Simulation summary

formula  space group  theory  remark  CBM effective mass [m₀]
hexagonal Be2InN2Cl  P-6m2, no. 187  r2SCAN meta-GGA  -  0.29
PbGe2SiO8  P2  DFT (PBEsol)  -  0.16
cubic Na2TaNbO6  Fm-3m, no. 225  WC  -  0.40
monoclinic Ta3VO10  Pm, no. 6  SCAN  doubtful  2.69